Simulation summary

## AgBi2S3F (P21/m)
hybrid DFT (HSE06) results
photon energy at which the absorption coefficient reaches 10 μm⁻¹: 2.423 eV
R(589 nm): 38.73 %
refractive index at 589 nm: 4.288
optical extinction coefficient at a wavelength of 589 nm: 0.168
refractive index at 193 nm: 1.546
optical extinction coefficient at a wavelength of 193 nm: 2.316